We ran GGA-PBEsol on LaYSbO4I in I4/mmm and found that its energy of mixing from LaY2O4I and LaSb2O4I in the P4/mmm structure is -37.53 meV/atom and its hole mass (harmonic mean over directions) is 2.607 m_e.